- V₂WS₆ [C2/m]: r²SCAN+rVV10 distance between the nearest vanadium and sulfur atoms 2.31 Å, distance between the nearest tungsten and sulfur atoms 2.41 Å
- Ni12GeSb3 [P4/mmm]: r²SCAN calculated band gap including spin-orbit coupling 0.00 eV
- Co₂GeTa₄Se₁₂ [C2/m]: r²SCAN+rVV10 ΔHf -0.7 eV per atom
- Ba₃AlN₃ [P6₃/m]: r²SCAN average electron effective mass 0.31 mₑ
- C₂₀H₂₂O₆ [C2]: r²SCAN+rVV10 shifted to the HSE06 gap threshold energy for direct absorption of 1 per micrometer 5.60 eV, calculated absorption edge offset above Eg 0.46 eV, threshold energy for direct absorption of 10 per micrometer 5.67 eV, 589 nm absorption coefficient due to k-conserving transitions 0.00 per μm, ideal solar cell efficiency for a 0.5 μm thick absorber with direct absorption only 0.0 %
- BaPtSi₄ [C2/m]: r²SCAN interband ε2 at 0.5 eV 22, interband ε2 at 0.75 eV 23, interband ε2 at 1 eV 29, interband ε2 at 1.25 eV 28, interband ε2 at 1.5 eV 26, interband ε2 at 2 eV 23
- SrAcGa₃ [Cmcm]: r²SCAN interband ε2 averaged over 800–2500 nm 21
- NaCu3Te2 [R-3m]: r²SCAN + SOC hole-band spin splitting 0.00 meV, spin-splitting coefficient αVB 0.00 eV Å, CB spin splitting 0.00 meV, conduction-band spin-splitting coefficient α 0.00 eV Å
- Cs2Pt(CN)4Cl2 [C2/c]: r²SCAN me* along b 3.1 mₑ, electron effective mass m* along a direction tilted 6° from the reciprocal axis a* 4.3 mₑ, effective mass mn* for electrons 6° away from the c axis 6.2 mₑ
- C₁₀H₁₀O₂S₂ [C2/c]: r²SCAN+rVV10 shifted to the HSE06 gap threshold energy for direct absorption of 1 per micrometer 4.60 eV, calculated absorption edge offset above Eg 0.05 eV, threshold energy for direct absorption of 10 per micrometer 4.69 eV, 589 nm absorption coefficient due to k-conserving transitions 0.00 per μm, ideal solar cell efficiency for a 0.5 μm thick absorber with direct absorption only 0.0 %
- Ba3Al2As4 [Pnma]: r²SCAN+rVV10 shifted to the HSE06 gap calculated absorption edge offset above Eg 0.17 eV, threshold energy for direct absorption of 10 per micrometer 2.49 eV, 589 nm absorption coefficient due to k-conserving transitions 1.7 per μm, ideal solar cell efficiency for a 0.5 μm thick absorber with direct absorption only 21.2 %
- LaCu9Sn4 [I4/mcm]: r²SCAN DOS at EF with SOC 0.23 per eV per atom